Calculated properties

A (111)-oriented surface of diamond cubic silicon (Fd3̄m) (9.4-Å-thick slab passivated with hydrogen) was studied in PBEsol, where its conduction band minimum below the vacuum level equals 3.78 eV.